First-principles data

With r2SCAN, we obtain for a (110)-oriented FeCo2Pt5Ni2 surface (P2/m, monoclinic) (9.2 Å thick) a surface energy of 2.18 J/m2.

Calculations on a (10-10)-oriented C14 TiCr2 surface (P6_3/mmc, hexagonal) (12.5 Å thick) with HSE06 (remark: doubtful: it includes the strain energy of another functional's geometry) yield a surface energy of 3.16 J/m2.

With GAM, we obtain for a (110)-oriented ZrAu2Ga surface (Fm-3m, cubic) (9.3 Å thick) a surface energy of 1.00 J/m2.

With LDA, we obtain for a (11-20)-oriented Co4PtNi2 surface (R3m, rhombohedral) (6.4 Å thick) (remark: doubtful: it includes the strain energy of another functional's geometry) a surface energy of 3.02 J/m2.

Calculations on a (311)-oriented L12 Pt3Al surface (4.7 Å thick) with MEAM (force field) yield a surface energy of 2.28 J/m2.

With EAM (force field), we obtain for a (11-20)-oriented Co2PdNi4 surface (R3m, rhombohedral) (6.3 Å thick) a surface energy of 1.95 J/m2.

With PBEsol, we obtain for a (100)-oriented Hf2Al surface (I4/mcm, tetragonal) (16.9 Å thick) a surface energy of 2.18 J/m2.

With SCAN, we obtain for a (110)-oriented B2NP surface (Pmc2_1, orthorhombic) (10.0 Å thick) (remark: doubtful: it includes the strain energy of another functional's geometry) a surface energy of 0.48 J/m2.

Calculations on a (100)-oriented YCoRuGe2 surface (I-4m2, tetragonal) (10.1 Å thick) with MACE-MPA-0 (machine-learned potential) yield a surface energy of 1.65 J/m2.

With r2SCAN+rVV10, we obtain for a (100)-oriented VBiO3 surface (Pnma, orthorhombic) (11.2 Å thick) a surface energy of 1.23 J/m2.

With BEEF-vdW, we obtain for a (100)-oriented Pt4Cu5Al surface (P-1, triclinic) (8.4 Å thick) (remark: doubtful: it includes the strain energy of another functional's geometry) a surface energy of 1.64 J/m2.

Calculations on a (010)-oriented Hf2CuGe2 surface (C2/m, monoclinic) (5.7 Å thick) with HSE06 (remark: doubtful: it includes the strain energy of another functional's geometry) yield a surface energy of 2.08 J/m2.

Calculations on a (100)-oriented CsRh2As2 surface (I4/mmm, tetragonal) (8.0 Å thick) with PET-OMat-S (machine-learned potential) yield a surface energy of 0.68 J/m2.

Calculations on a (100)-oriented CuSbSe surface (Pmn2_1, orthorhombic) (3.8 Å thick) with vdW-DF-cx (remark: doubtful: it includes the strain energy of another functional's geometry) yield a surface energy of 0.67 J/m2.

With MACE-MPA-0 (machine-learned potential), we obtain for a (100)-oriented Cr2MnZnF8 surface (C2/m, monoclinic) (10.2 Å thick) (remark: not the ground state) a surface energy of 0.40 J/m2.

With r2SCAN+D4, we obtain for the (010) surface of Cd4HgS3Te2 (Cm) (4.3 Å film) a surface energy of 0.34 J/m2.

With HSEsol, we obtain for a (100)-oriented Mn2Hg5 surface (P4/mbm, tetragonal) (14.6 Å thick) (remark: doubtful: it includes the strain energy of another functional's geometry) a surface energy of 0.66 J/m2.

Calculations on a (010)-oriented Co4Pt3Ni surface (Immm, orthorhombic) (9.3 Å thick) with HISS (remark: doubtful: it includes the strain energy of another functional's geometry) yield a surface energy of 1.75 J/m2.

Calculations on the (010) surface of Sc6GeSe2S3 (C2/m) (5.6 Å film) with LDA (remark: doubtful: it includes the strain energy of another functional's geometry) yield a surface energy of 1.17 J/m2.

Calculations on a (001)-oriented CdGa2GeO6 surface (C2/c, monoclinic) (10.5 Å thick) with PBEsol+D3(BJ) (remark: doubtful: it includes the strain energy of another functional's geometry) yield a surface energy of 1.38 J/m2.

Calculations on the (11-20) surface of Pb2CGe (R3m) (4.0 Å film) with PET-OMat-S (machine-learned potential) yield a surface energy of 0.38 J/m2.

With PBEsol, we obtain for the (110) surface of LaCu2SnSb (P4/nmm) (4.4 Å film) (remark: doubtful: the cells may differ in a second way, such as a distortion that only some of them made, so their differences needn't come from the stated change) a surface energy of 0.93 J/m2.

With LDA, we obtain for a (100)-oriented Hf2IrSi2 surface (Immm, orthorhombic) (7.5 Å thick) (remark: doubtful: it includes the strain energy of another functional's geometry) a surface energy of 2.97 J/m2.

Calculations on a (100)-oriented In2TeS4 surface (I4/m, tetragonal) (14.5 Å thick) with PBEsol yield a surface energy of 0.27 J/m2.

With MACE-MPA-0+D3(BJ) (machine-learned potential), we obtain for a (010)-oriented magnesium orthogermanate surface (Pbam, orthorhombic) (13.5 Å thick) a surface energy of 1.62 J/m2.

With r2SCAN, we obtain for a (100)-oriented LaYBC2 surface (I4mm, tetragonal) (5.6 Å thick) (remark: doubtful: the cell's symmetry or starting geometry may have kept it from a lower structure) a surface energy of 1.65 J/m2.

Calculations on the (110) surface of Ag5Te2Se (C2/c) (8.7 Å film) with HSE06 (remark: doubtful: it includes the strain energy of another functional's geometry) yield a surface energy of 0.07 J/m2.

Calculations on a (100)-oriented PdAu2Zn6 surface (C2/m, monoclinic) (8.3 Å thick) with HISS (remark: doubtful: it includes the strain energy of another functional's geometry) yield a surface energy of 1.27 J/m2.

With optB86b-vdW, we obtain for a (100)-oriented MgMnP surface (P4/nmm, tetragonal) (9.3 Å thick) (remark: doubtful: it includes the strain energy of another functional's geometry) a surface energy of 1.64 J/m2.

With HSE06, we obtain for a (0001)-oriented Pd3Se2 surface (R32, rhombohedral) (13.0 Å thick) (remark: doubtful: it includes the strain energy of another functional's geometry) a surface energy of 1.10 J/m2.

With r2SCAN, we obtain for the (001) surface of AgS2 (Pa-3) (6.1 Å film) a surface energy of 0.32 J/m2.

With r2SCAN+D3(BJ)-ATM, we obtain for a (110)-oriented Ag2SiAs2 surface (I-42d, tetragonal) (7.2 Å thick) (remark: doubtful: it includes the strain energy of another functional's geometry) a surface energy of 0.70 J/m2.